Computed values

SCAN gives a neutral Mn vacancy (next to 4 Cr and 4 V) in VCr2Mn3 [P4/mmm] (24-atom cell) (remark: doubtful: a missing or small moment may come from starting with too little spin, or none) a density of states within about 0.4 eV of the Fermi level of 1.105 states/eV per atom. GGA-PBEsol predicts that a strontium atom occupying a lanthanum lattice site in LaIr<sub>2</sub>Al<sub>3</sub> [P6/mmm] (1-in-6 replacement) has a density of states within about 0.4 eV of the Fermi level of 0.571 states/eV per atom. HSE gives a platinum atom occupying a nickel lattice site (next to 6 Cu and 6 Ni) in NiCu<sub>3</sub>Al<sub>2</sub> [P3m1] (25% Pt-doped) a density of states within about 0.4 eV of the Fermi level of 0.267 states/eV per atom, a spin polarisation near the Fermi level of -4.31 % and a net spin moment of the cell of 1.093 μB. GGA-PBEsol gives a tin atom occupying an indium lattice site in D022 Pd<sub>3</sub>In (1-in-8 replacement) (remark: doubtful: the average over energy may be far from the value at the Fermi level itself, and can even change the other way) a density of states within about 0.4 eV of the Fermi level of 0.542 states/eV per atom. r²SCAN predicts that Ag substituting for Pd (next to 4 Cu, 4 In and 3 Ni) in PdNiCuIn2 [P3m1] (25% Ag) has a density of states within about 0.4 eV of the Fermi level of 0.451 states/eV per atom. GGA-PBEsol predicts that Cu substituting for Nb in A15 Nb3Al [Pm-3n] (1 in 24) has a density of states within about 0.4 eV of the Fermi level of 1.054 states/eV per atom. HISS predicts that a selenium atom occupying an arsenic lattice site in Al<sub>3</sub>N<sub>2</sub>As [I-4m2] (20% Se-doped, at a (001) biaxial strain of -0.75% (ordered structure's axes)) has a density of states within about 0.4 eV of the Fermi level of 0.090 states/eV per atom. LAK predicts that a neutral tungsten vacancy defect in WPt<sub>6</sub>Ag [P4/mmm] (32 atoms/cell) has a density of states within about 0.4 eV of the Fermi level of 0.766 states/eV per atom. GGA-PBEsol predicts that a cadmium atom occupying an indium lattice site in InBiO<sub>2</sub> [R-3m] (1-in-7 replacement) has a density of states within about 0.4 eV of the Fermi level of 0.142 states/eV per atom. r²SCAN predicts that an iron atom occupying a manganese lattice site (12-fold site) in Mn<sub>2</sub>Ge [I4/mmm] (25% Fe-doped) has a density of states within about 0.4 eV of the Fermi level of 0.575 states/eV per atom, a spin polarisation near the Fermi level of -7.31 %, a net spin moment of the cell of 10.69 μB and a largest spin moment on one atom of 3.202 μB. r²SCAN gives a tantalum atom occupying a niobium lattice site in Nb<sub>2</sub>C [Pbcn] (1-in-16 replacement) a density of states within about 0.4 eV of the Fermi level of 0.468 states/eV per atom. r²SCAN gives a neutral silicon vacancy defect (site 2 of 3) in Ca<sub>2</sub>CoPt<sub>3</sub>Si<sub>4</sub> [P-4m2] (30 atoms/cell) a density of states within about 0.4 eV of the Fermi level of 0.456 states/eV per atom, a spin polarisation near the Fermi level of 3.14 % and a largest spin moment on one atom of 1.101 μB. HISS gives a neutral rhodium vacancy defect in RhPdNi<sub>2</sub>Ge<sub>2</sub> [P4mm] (24 atoms/cell) a density of states within about 0.4 eV of the Fermi level of 0.218 states/eV per atom. GGA-PBEsol predicts that BaMgGe [P4/nmm] has a density of states within about 0.4 eV of the Fermi level of 0.188 states/eV per atom, a shear modulus (Hill average) of 24.33 GPa, a Young's modulus (Hill average) of 59.45 GPa, an elastic constant C11 of 77.09 GPa, an elastic constant C12 of 11.28 GPa and an elastic constant C13 of 22.09 GPa. HSE predicts that a tin atom occupying an indium lattice site (site 3 of 3) in La<sub>3</sub>In<sub>5</sub> [Cmcm] (1-in-20 replacement) has a density of states within about 0.4 eV of the Fermi level of 0.547 states/eV per atom. r²SCAN gives a bromine atom occupying a carbon lattice site in rocksalt ZrC [Fm-3m] (1-in-16 replacement) a density of states within about 0.4 eV of the Fermi level of 0.211 states/eV per atom. GGA-PBEsol gives TiNbAlC [P-3m1] a density of states within about 0.4 eV of the Fermi level of 0.347 states/eV per atom. rev-vdW-DF2 predicts that a neutral Pt vacancy (next to 4 Se and 2 Te) in Pt2Se3Te [P1] (36-atom cell) has a density of states within about 0.4 eV of the Fermi level of 0.291 states/eV per atom. GGA-PBEsol gives a neutral P vacancy in Sr4SnP [P4/mmm] (24-atom cell) a density of states within about 0.4 eV of the Fermi level of 0.515 states/eV per atom. r²SCAN predicts that Co substituting for Ni (site 1 of 5) in Ni12AgSn3 [P4/mmm] (8.33% Co) has a density of states within about 0.4 eV of the Fermi level of 0.770 states/eV per atom, a spin polarisation near the Fermi level of -35.93 %, a net spin moment of the cell of 4.097 μB and a largest spin moment on one atom of 2.082 μB. r²SCAN+rVV10 gives an aluminum atom occupying a tin lattice site in MoReSn<sub>2</sub>S<sub>8</sub> [P-6m2] (12.5% Al-doped) a density of states within about 0.4 eV of the Fermi level of 0.195 states/eV per atom. r²SCAN+rVV10 gives a neutral germanium vacancy defect (next to 2 Ge, 2 Mo, 3 Si and 3 W) in W<sub>2</sub>MoGe<sub>3</sub>Si<sub>3</sub> [Cm] (27 atoms/cell) a density of states within about 0.4 eV of the Fermi level of 0.329 states/eV per atom. HISS predicts that Ta<sub>2</sub>Co [I4/mcm] has a density of states within about 0.4 eV of the Fermi level of 0.618 states/eV per atom. HSE predicts that a neutral platinum vacancy defect in Ru<sub>6</sub>Pt [C2/m] (35 atoms/cell) has a density of states within about 0.4 eV of the Fermi level of 0.823 states/eV per atom.